First-principles data

cation-ordered rock-salt trilithium niobate / hybrid DFT (HSE06) / theoretical electronic band gap: 5.50 eV
KTh2Nb3O12 (Cmc21) / hybrid DFT (HSE06) / theoretical electronic band gap: 4.50 eV
SrMgH2F2 (Cmc21) / hybrid DFT (HSE06) / theoretical electronic band gap: 4.82 eV
KBF4 (potassium borofluoride) (F-43m) / hybrid DFT (HSE06) / theoretical electronic band gap: 9.30 eV
CsScSe2 (R-3m) / hybrid DFT (HSE06) / theoretical electronic band gap: 2.16 eV
GeS2Sr (P21/c) / hybrid DFT (HSE06) / theoretical electronic band gap: 2.36 eV
Br4I2Zr3 (Cm) / hybrid DFT (HSE06) / theoretical electronic band gap: 0.97 eV
scheelite-type sodium technetate(VII) / DFT (r2SCAN) / theoretical electronic band gap: 3.18 eV